{"formula": "PdCo2NiGe2", "sg": "P3m1", "xc": "DFT (PBEsol)", "bulk modulus K [GPa]": 204}
{"formula": "monoclinic ordered LaAl0.25Ga0.75", "sg": "No. 12", "xc": "DFT (r2SCAN)", "bulk modulus K [GPa]": 58}
{"formula": "In6AlGa3P4As6", "sg": "Pm", "xc": "MACE-MPA-0 (machine-learned potential)", "bulk modulus K [GPa]": 60}
{"formula": "tetragonal Pd-Cu-In compound PdCuIn4", "sg": "No. 123", "xc": "DFT (PBEsol)", "bulk modulus K [GPa]": 80}
{"formula": "Mg3Te2Se", "sg": "Immm", "xc": "PET-OMat-S (machine-learned potential)", "bulk modulus K [GPa]": 49}
{"formula": "monoclinic ordered Mo0.5W1.5Sb3", "sg": "No. 8", "xc": "PET-MAD-S 1.6 (machine-learned potential)", "bulk modulus K [GPa]": 101}
{"formula": "monoclinic chromium manganese oxide (Cr3MnO8)", "sg": "No. 8", "xc": "PET-OMat-S (machine-learned potential)", "bulk modulus K [GPa]": 131}
{"formula": "Bi2AsTe", "sg": "R-3m", "xc": "DFT (PBEsol)", "bulk modulus K [GPa]": 61}
{"formula": "monoclinic Ni-Au-Zn compound NiAuZn3", "sg": "No. 11", "xc": "PET-OMat-S (machine-learned potential)", "bulk modulus K [GPa]": 112}
{"formula": "trigonal Fe-Ir compound FeIr2", "sg": "No. 164", "xc": "DFT (PBEsol)", "bulk modulus K [GPa]": 304}
{"formula": "RbNaMg2P2", "sg": "P4mm", "xc": "Hartree-Fock", "bulk modulus K [GPa]": 23}
{"formula": "monoclinic indium gallium aluminum antimonide (InGa3AlSb5)", "sg": "No. 8", "xc": "PET-OMat-S (machine-learned potential)", "bulk modulus K [GPa]": 42}
{"formula": "trigonal Si6Ge5C", "sg": "No. 157", "xc": "PET-MAD-S 1.6 (machine-learned potential)", "bulk modulus K [GPa]": 93}
{"formula": "AgInSn2", "sg": "P4/mmm", "xc": "DFT (PBEsol)", "bulk modulus K [GPa]": 56}
{"formula": "Ni2ZnSn3Pb", "sg": "Cm", "xc": "MACE-MPA-0 (machine-learned potential)", "bulk modulus K [GPa]": 66}
{"formula": "BaPbAl4O8", "sg": "Pm", "xc": "DFT (PBEsol)", "bulk modulus K [GPa]": 77}
{"formula": "monoclinic ordered Mo0.25W0.75Pt2", "sg": "No. 12", "xc": "PET-OMAD-S (machine-learned potential)", "bulk modulus K [GPa]": 296}
{"formula": "rhombohedral lithium ruthenium oxide (LiRuO3)", "sg": "No. 167", "xc": "DFT (PBEsol)", "bulk modulus K [GPa]": 180}
{"formula": "monoclinic MgZnGeO4", "sg": "No. 8", "xc": "rigid-ion Morse (force field)", "bulk modulus K [GPa]": 106}
{"formula": "Ag12SiGeS2O16", "sg": "I-4m2", "xc": "MACE-MPA-0 (machine-learned potential)", "bulk modulus K [GPa]": 67}
{"formula": "Sc3Pt2In", "sg": "P4/mmm", "xc": "DFT (PBEsol)", "bulk modulus K [GPa]": 90}
{"formula": "FeCo4Ni", "sg": "P3m1", "xc": "MEAM (force field)", "bulk modulus K [GPa]": 205}
{"formula": "CsKLaBiSe4", "sg": "P2/m", "xc": "SevenNet-0 (machine-learned potential)", "bulk modulus K [GPa]": 28}
{"formula": "rhombohedral Lu8O8H5F3", "sg": "No. 160", "xc": "SevenNet-l3i5 (machine-learned potential)", "bulk modulus K [GPa]": 129}
{"formula": "tetragonal Ca-Ir-In compound Ca2Ir2In", "sg": "No. 127", "xc": "PET-OMAD-S (machine-learned potential)", "bulk modulus K [GPa]": 90}
{"formula": "trigonal barium nickel fluoride (Ba2NiF6)", "sg": "No. 164", "xc": "hybrid DFT (HSE06)", "bulk modulus K [GPa]": 74}
{"formula": "monoclinic Ba-Cu-Au compound Ba4CuAu2", "sg": "No. 12", "xc": "DFT (PBEsol)", "bulk modulus K [GPa]": 22}
{"formula": "IrZnGa", "sg": "P-62m", "xc": "PET-OMAD-S (machine-learned potential)", "bulk modulus K [GPa]": 166}
{"formula": "monoclinic HfPt4S4Se6", "sg": "No. 8", "xc": "MACE-MPA-0+D3(BJ) (machine-learned potential)", "bulk modulus K [GPa]": 52}
{"formula": "La2Pt2NiPd7", "sg": "C2/m", "xc": "DFT (r2SCAN)", "bulk modulus K [GPa]": 151}
{"formula": "tetragonal magnesium zinc mercury telluride (MgZn2HgTe4)", "sg": "No. 82", "xc": "DFT (PBEsol)", "bulk modulus K [GPa]": 44}
{"formula": "monoclinic Sb4As2SeS2", "sg": "No. 12", "xc": "SevenNet-l3i5 (machine-learned potential)", "remark": "doubtful: it relaxed to a cell whose proportions differ from the given one's by over 8%", "bulk modulus K [GPa]": 19}